DFT results

- TiMoSi in No. 46, point defect Ga_{Si}, substituted fraction x = 1/8: r²SCAN unit-cell parameter a 4.968 Å, b-axis lattice constant 6.034 Å, c-axis lattice parameter 5.960 Å, avg. dopant–NN distance (10 neighbors) 2.582 Å, relative variation of the volume per atom 0.682 %
- BeZnSTe in No. 160: GGA-PBE unit-cell parameter a 3.924 Å, c-axis lattice parameter 19.55 Å, ρ 4.471 g cm⁻³, nearest-neighbor distance averaged over all atoms 2.358 Å, shortest interatomic distance 2.332 Å
- Ga2AlPAs2 in I-4m2, Hg substituting for Al, 1 in 5: GGA-PBEsol unit-cell parameter a 3.972 Å, c-axis lattice parameter 16.84 Å, avg. dopant–NN distance (4 neighbors) 2.575 Å, relative variation of the volume per atom 1.238 %
- LiAlS2 in No. 156: GGA-PBEsol unit-cell parameter a 3.764 Å, c-axis lattice parameter 6.411 Å, ρ 2.070 g cm⁻³, nearest-neighbor distance averaged over all atoms 2.234 Å, shortest interatomic distance 2.131 Å
- CdCl2-type NiCl2, point defect Se_{Cl}, 7.14% Se doping, -2% biaxial strain in the (0001) plane: rev-vdW-DF2 unit-cell parameter a 3.380 Å, c-axis lattice parameter 17.15 Å, avg. dopant–NN distance (3 neighbors) 2.378 Å, relative variation of the volume per atom -0.289 %
- WMoTe4 in P-6m2, Bi substituting for Te (next to 3 W), 6.25% Bi: rev-vdW-DF2 unit-cell parameter a 3.528 Å, c-axis lattice parameter 14.12 Å, avg. dopant–NN distance (3 neighbors) 2.885 Å, relative variation of the volume per atom -0.162 %
- NiAs-type MnSe in No. 194, point defect Au_{Mn}, substituted fraction x = 1/18: GGA-PBE unit-cell parameter a 3.806 Å, c-axis lattice parameter 6.169 Å, avg. dopant–NN distance (6 neighbors) 2.773 Å, relative variation of the volume per atom 0.866 %
- Ta2O5 in Cmmm, Cl substituting for O (site 3 of 3), under +1.5% of biaxial strain in the (001) plane, 1 in 20: GGA-PBE unit-cell parameter a 3.929 Å, b-axis lattice constant 13.35 Å, c-axis lattice parameter 3.863 Å, avg. dopant–NN distance (2 neighbors) 2.473 Å, relative variation of the volume per atom -0.420 %
- CuS2 in No. 205, point defect Co_{Cu}, substituted fraction x = 1/8: GGA-PBE unit-cell parameter a 5.786 Å, avg. dopant–NN distance (6 neighbors) 2.302 Å, relative variation of the volume per atom -1.857 %
- KLuS2 in C2/m, P substituting for S, under -1.5% of biaxial strain in the (10-10) plane, 1 in 18: GGA-PBEsol unit-cell parameter a 6.858 Å, b-axis lattice constant 3.850 Å, c-axis lattice parameter 7.462 Å, avg. dopant–NN distance (3 neighbors) 2.703 Å, relative variation of the volume per atom 0.401 %
- SnZnSe2 in No. 160: PBE+D3(BJ) unit-cell parameter a 3.979 Å, c-axis lattice parameter 23.48 Å, ρ 5.292 g cm⁻³, nearest-neighbor distance averaged over all atoms 2.563 Å, mean interlayer spacing ⟨d⟩ 7.826 Å
- TaV2 Laves phase in No. 227, point defect W_{Ta}, substituted fraction x = 1/8: r²SCAN unit-cell parameter a 7.083 Å, avg. dopant–NN distance (16 neighbors) 2.956 Å, relative variation of the volume per atom -0.779 %